At the r2SCAN+rVV10 with HSE06 band edges level, a cubic CsPbBr3(100)/cubic Si(100) stack shows a valence band offset (CsPbBr3 relative to Si) of -0.264 eV and a conduction band offset (CsPbBr3 relative to Si) of -0.357 eV.

At the r2SCAN+rVV10 with HSE06 band edges level, monolayer HfS2 on a TiS2 electrode (remark: this method failed a lab check: a barrier's change between two contacts, against spectra) shows a Schottky barrier Φ_n of 0.935 eV and a Schottky barrier Φ_p of 1.12 eV.

At the r2SCAN+rVV10 level, P63/mmc Os(10-11) on Pnma NiSi(001) shows a separation work of 4.52 J/m^2, a shortest interatomic distance across the interface of 2.31 Å and a work function difference (Os minus NiSi) of 0.842 eV.

According to r2SCAN+rVV10 with HSE06 band edges, a film of hexagonal Ru(0001) on t-ZrO2(101) (remark: this method failed a lab check: a barrier's change between two metals on one substrate) has a Schottky barrier Φ_n of 1.90 eV and a Schottky barrier Φ_p of 3.79 eV.

According to r2SCAN with hybrid band edges, the interface between amorphous AlGaO3 and GaN (remark: a learned potential made the glass; this method failed a lab check: barrier for electrons) has a conduction band offset (AlGaO3 minus GaN) of 1.22 eV.

According to r2SCAN+rVV10 with HSE06 band edges, Fm-3m Pt(111) on F-43m CdTe(111)B, fit 3 (remark: this method failed a lab check: a barrier's change between two metals on one substrate) has a Schottky barrier Φ_n of 0.289 eV and a Schottky barrier Φ_p of 1.00 eV. When Pt on CdTe is measured, the Schottky barrier for electrons is 0.76 eV (298 K, vacuum-cleaved surface, capacitance intercept) and the Schottky barrier for holes is 0.75 eV (p-type).

According to r2SCAN+rVV10 with HSE06 band edges, a zircon-type YVO4(110)/hexagonal ZnO(10-10) stack has a valence band offset (YVO4 relative to ZnO) of -1.36 eV and a conduction band offset (YVO4 relative to ZnO) of 0.571 eV.

At the r2SCAN+rVV10 level, a SnSe2/WSe2 heterobilayer shows an interlayer binding energy of 15.0 meV/Å², an interlayer distance of 3.56 Å and an interface dipole barrier of 0.0468 eV.

At the r2SCAN+rVV10 with HSE06 band edges level, a cubic NaBr(100)/tetragonal AlGaAs2(001) [zincblende (100)] stack, coincidence cell 2 shows a valence band offset (NaBr relative to AlGaAs2) of -2.37 eV and a conduction band offset (NaBr relative to AlGaAs2) of 1.21 eV.

According to r2SCAN+rVV10, the Ta4Co2PdSe12 homobilayer has a normal stiffness K_n of 65.8 GPa/nm, a tangential interface stiffness (K_t) of 16.9 GPa/nm and a vertical gap between the layers' outermost atomic centres of 1.27 Å.

According to r2SCAN, ordered In0.5Ga1.5O3 (space group P-1) has a heat of formation of -2.02 eV/atom.

At the r2SCAN+rVV10 level, Fm-3m K2S(110) on R-3c Al2O3(01-12) shows a separation work of 0.644 J/m^2, a shortest interatomic distance across the interface of 2.40 Å and a potential step due to the interface dipole of -1.90 eV.

At the r2SCAN+rVV10 level, F-43m BeTe(110) on F-43m CdS(110) shows a separation work of 1.30 J/m^2, a shortest interatomic distance across the interface of 2.08 Å and a potential step due to the interface dipole of 0.135 eV.

At the r2SCAN+rVV10 with HSE06 band edges level, Pm-3m ScRh3(100) on P-43n Ag3PO4(100) (remark: this method failed a lab check: a barrier's change between two metals on one substrate) shows a Schottky barrier Φ_n of 0.185 eV and a Schottky barrier Φ_p of 1.58 eV.

According to r2SCAN+rVV10 with HSE06 band edges, an orthorhombic CaTiO3(010)/hexagonal ZnO(11-20) stack has a valence band offset (CaTiO3 relative to ZnO) of -0.385 eV and a conduction band offset (CaTiO3 relative to ZnO) of 1.02 eV.

At the r2SCAN+rVV10 level, cubic NaBr(100) on a sulvanite-type Cu3TaTe4(100) substrate shows a separation work of 0.477 J/m^2, a shortest interatomic distance across the interface of 2.62 Å and a potential step due to the interface dipole of -0.321 eV.

At the r2SCAN+rVV10 level, hexagonal Co(10-11) on a tetragonal ZnF2(100) substrate (remark: this method failed a lab check: work of separation) shows a separation work of 0.844 J/m^2.

According to HSE06 + SOC, Hg0.6875Cd0.3125Te/Zn0.1875Cd0.625Mg0.1875Te on CdTe(001) has a conduction band offset (Zn0.1875Cd0.625Mg0.1875Te relative to Hg0.6875Cd0.3125Te) of 1.02 eV, a valence band offset (Hg0.6875Cd0.3125Te relative to Zn0.1875Cd0.625Mg0.1875Te) of 0.432 eV, a theoretical bandgap of Hg0.6875Cd0.3125Te of 0.105 eV and a theoretical bandgap of Zn0.1875Cd0.625Mg0.1875Te of 1.56 eV.

According to r2SCAN+rVV10 with HSE06 band edges, a cubic LiCl(100)/orthorhombic GeF2(100) stack has a valence band offset (LiCl relative to GeF2) of -0.497 eV and a conduction band offset (LiCl relative to GeF2) of 2.25 eV.

At the r2SCAN+rVV10 level, Pm-3n Nb3Ge(100) on Fm-3m NaF(100) (remark: this method failed a lab check: work of separation) shows a separation work of 0.640 J/m^2.

At the r2SCAN+rVV10 level, F-43m BeTe(110) on P-4m2 AlInP2(112) [zincblende (110)] shows a separation work of 1.57 J/m^2, a shortest interatomic distance across the interface of 2.14 Å and a potential step due to the interface dipole of 0.00654 eV.

According to r2SCAN+rVV10 with HSE06 band edges, Fm-3m SrCl2(111) on F-43m InP(111)B has a valence band offset (SrCl2 relative to InP) of -4.20 eV and a conduction band offset (SrCl2 relative to InP) of 1.07 eV.

At the r2SCAN+rVV10 with HSE06 band edges level, a film of orthorhombic PtGe2(110) on antifluorite Na2Te(110) (remark: this method failed a lab check: a barrier's change between two metals on one substrate) shows a Schottky barrier Φ_n of 1.25 eV and a Schottky barrier Φ_p of 1.47 eV.

At the r2SCAN+rVV10 with HSE06 band edges level, R-3m PdCoO2(0001) on Fm-3m K2Te(111) (remark: this method failed a lab check: a barrier's change between two metals on one substrate) shows a Schottky barrier Φ_n of 0.0239 eV and a Schottky barrier Φ_p of 2.76 eV.

According to r2SCAN with HSE06 band edges, an Au/BAs(001) stack (remark: this method failed a lab check: a barrier's change between two contacts on one III–V crystal; this method failed a lab check: a barrier's change between two nitrides or other such compounds on Si or Ge) has a Schottky barrier Φ_n of 1.21 eV and a Schottky barrier Φ_p of 0.549 eV.

At the r2SCAN+rVV10 with HSE06 band edges level, an orthorhombic RuSb2(110)/tetragonal CdZnTe2(100) [zincblende (110)] stack shows a valence band offset (RuSb2 relative to CdZnTe2) of -0.000704 eV and a conduction band offset (RuSb2 relative to CdZnTe2) of -1.01 eV.

According to r2SCAN+rVV10 with HSE06 band edges, a cubic RbCl(100)/tetragonal HgCdTe2(001) [zincblende (100)] stack has a valence band offset (RbCl relative to HgCdTe2) of -2.58 eV and a conduction band offset (RbCl relative to HgCdTe2) of 3.28 eV.

According to r2SCAN+rVV10 with HSE06 band edges, I4/mmm In(110) on P21/m HfS3(001) (remark: this method failed a lab check: a barrier's change between two metals on one substrate) has a Schottky barrier Φ_n of 0.431 eV and a Schottky barrier Φ_p of 1.51 eV.

At the r2SCAN level, HfTi2In (space group P4/mmm) shows a bulk modulus B_0 of 102 GPa.

At the r2SCAN+rVV10 level, hexagonal MoS2(0001) on a tetragonal PtS(112) substrate shows a separation work of 0.391 J/m^2, a shortest interatomic distance across the interface of 2.55 Å and a potential step due to the interface dipole of -0.509 eV.

At the a learned potential, on a structure that it relaxed and DFT didn't level, the zinc manganese oxide ZnMnO2 (space group Pmc2_1) (partner: Pt(111), face: (1 0 0)) shows a W_ad on Pt(111) (MLIP energies and geometry, not DFT-relaxed) of 1.83 J/m^2.

According to r2SCAN+rVV10, hexagonal Ti2AlC(0001) on a hexagonal ZnO(10-10) substrate has a shortest interatomic distance across the interface of 2.04 Å and a potential step due to the interface dipole of 0.218 eV.